regular Ge-Si bond near the SiO₂/Ge(001) interface, 0.2 Å from interface 2 in a-SiO₂, coordinated by 2 Ge, 1 O and 1 Si / HSE06 (remark: one site in one model; one charge is only metastable; includes a wider rearrangement of the stack; the defect moves or rebonds away from this site; a lower state of another sort isn't counted; not converged with the cell's size; this method missed its lab check) / transition level above valence band of Ge (+2/0) -0.16 eV / transition level below conduction band of Ge (+2/0) 0.83 eV / transition level above valence band of amorphous SiO2 (+2/0) 3.60 eV / transition level below conduction band of amorphous SiO2 (+2/0) 3.88 eV
H interstitial close to the Ge(001)/HfO₂ interface, 0.2 Å into the Ge from interface 1, the upper (001) face of Ge against HfO2, bonded to 1 O at charge +1, bonded to 1 O at charge -1 / TASK (remark: one site in one model; one charge is only metastable; includes a wider rearrangement of the stack; its rebonding leaves an atom further out short of a bond; the same calculation in HSE06 missed its lab check) / transition level above valence band of Ge (+1/0) 2.79 eV
regular Ge-Ge bond with an additional O atom near the interface of GeO₂ on Ge(001) after nitridation of the GeO₂, 1.1 angstroms inside the germanium from interface 2 / HISS (remark: one site in one model; one charge is only metastable; the defect moves or rebonds away from this site; its rebonding leaves an atom further out short of a bond; the same calculation in HSE06 missed its lab check) / transition level above valence band of Ge (+2/0) -0.43 eV
O interstitial close to the Ge(001)/Al₂O₃ interface, 0.1 Å into the amorphous Al2O3 from interface 2, the lower (001) face of Ge against Al2O3, bonded to 1 Al + 2 Ge at charge 0, bonded to 2 Ge at charge -2 / HSE06 (remark: one site in one model; one charge is only metastable; includes a wider rearrangement of the stack; its rebonding leaves an atom further out short of a bond; the defect moves or rebonds away from this site; not converged with the cell's size; this method missed its lab check) / transition level above valence band of Ge (0/-1) 1.90 eV / transition level below conduction band of Ge (0/-1) -1.23 eV / transition level above valence band of amorphous Al2O3 (0/-1) 4.15 eV / transition level below conduction band of amorphous Al2O3 (0/-1) 1.28 eV / transition level above valence band of Ge (0/-2) 1.17 eV / transition level below conduction band of Ge (0/-2) -0.51 eV
a Si vacancy near the interface of pseudomorphic Ge on Si(001), 0.7 Å into the Si from interface 1, at a site bonded to 2 Ge + 2 Si / HISS (remark: one site in one model; one charge is only metastable; a nearby site is lower; a lower state of another sort isn't counted; the same calculation in HSE06 missed its lab check) / transition level above valence band of Ge (0/-1) -0.05 eV